{"compound": "O at the Σ5 (310)[001] symmetric tilt grain boundary in fcc Rh", "system": "interstitial solute, 4.38×10¹⁴ atoms/cm²", "method": "PBEsol + Landauer transport", "remark": "the same calculation in r2SCAN missed its lab check on pure metals' clean boundaries; the solute changed the boundary's structure; the functionals differ widely on the added resistance; may not be converged", "RA_doped − RA_clean [fΩ m²]": 0.014, "resistance-area product [fΩ m²]": 0.557, "R̄ [%]": 56.7, "Landauer G/A [×10¹⁵ S/m²]": 1.017}
{"compound": "N at the Σ5 (310)[001] symmetric tilt grain boundary in fcc Cu", "system": "interstitial solute, 2.47×10¹⁴ atoms/cm²", "method": "PBEsol + Landauer transport", "remark": "the same calculation in r2SCAN missed its lab check on pure metals' clean boundaries; may not be converged", "RA_doped − RA_clean [fΩ m²]": 0.387, "resistance-area product [fΩ m²]": 0.538, "R̄ [%]": 38.2, "Landauer G/A [×10¹⁵ S/m²]": 0.7088}
{"compound": "[11̄0]-axis Σ11 (332) symmetric tilt CSL boundary with tantalum solute atoms in body-centred cubic molybdenum", "system": "on Mo sites, solute coverage 1.07 atoms/nm²", "method": "r2SCAN + Landauer transport", "remark": "this method missed its lab check on pure metals' clean boundaries; may not be converged", "RA_doped − RA_clean [fΩ m²]": -0.029, "resistance-area product [fΩ m²]": 0.886, "R̄ [%]": 51.6, "Landauer G/A [×10¹⁵ S/m²]": 0.5826}
{"compound": "hcp Ru asymmetric 86° GB (8 9̄ 1 5)/(4 3̄ 1̄ 1̄5) with interstitial O", "system": "site at rank 3 of 143 in descending stability according to a machine-learned interatomic potential, solute atoms per area 0.97 nm⁻²", "method": "r2SCAN + Landauer transport", "remark": "this method missed its lab check on pure metals' clean boundaries", "RA_doped − RA_clean [fΩ m²]": 0.017, "resistance-area product [fΩ m²]": 0.831, "⟨R⟩ for electrons impinging from the (8 9̄ 1 5) grain [%]": 54.8, "⟨R⟩ for electrons impinging from the (4 3̄ 1̄ 1̄5) grain [%]": 60.6, "Landauer G/A [×10¹⁵ S/m²]": 0.6943}
{"compound": "Ru substituting for Co at the Σ11 (113)[1-10] symmetric tilt grain boundary in fluorite CoSi2", "system": "2.13 solute atoms per nm²", "method": "LAK + Landauer transport", "remark": "the same calculation in r2SCAN missed its lab check on pure metals' clean boundaries; may not be converged", "RA_doped − RA_clean [fΩ m²]": -0.39, "resistance-area product [fΩ m²]": 1.67, "R̄ [%]": 57.1, "Landauer G/A [×10¹⁵ S/m²]": 0.3418}
{"compound": "Σ3 (112) symmetric tilt grain boundary about the [11̄0] axis in CsCl-type RuAl, with an interstitial N", "system": "boundary loaded with 2.29 solute atoms per nm²", "method": "PBEsol + Landauer transport", "remark": "the same calculation in r2SCAN missed its lab check on pure metals' clean boundaries", "RA_doped − RA_clean [fΩ m²]": 0.281, "resistance-area product [fΩ m²]": 0.902, "R̄ [%]": 55.2, "Landauer G/A [×10¹⁵ S/m²]": 0.6119}
{"compound": "Cl at the Σ5 (210)[001] symmetric tilt grain boundary in fcc Ir", "system": "on Ir sites, solute coverage 3.03 atoms/nm²", "method": "PBEsol + Landauer transport", "remark": "the same calculation in r2SCAN missed its lab check on pure metals' clean boundaries", "RA_doped − RA_clean [fΩ m²]": 0.126, "resistance-area product [fΩ m²]": 0.577, "R̄ [%]": 54.3, "Landauer G/A [×10¹⁵ S/m²]": 0.9422}
{"compound": "interstitial O at the asymmetric 35.4° grain boundary (1 -4 1)/(-11 -4 5) (Σ27) in bcc W", "system": "site ranked 46 of 88 from the most stable by a learned potential, 0.78 solute atoms per nm²", "method": "LAK + Landauer transport", "remark": "the same calculation in r2SCAN missed its lab check on pure metals' clean boundaries; it moved off that site as it relaxed", "RA_doped − RA_clean [fΩ m²]": 0.070, "resistance-area product [fΩ m²]": 1.73, "⟨R⟩ for electrons impinging from the (1 4̄ 1) grain [%]": 57.2, "⟨R⟩ for electrons impinging from the (1̄1 4̄ 5) grain [%]": 55.6, "Landauer G/A [×10¹⁵ S/m²]": 0.3267}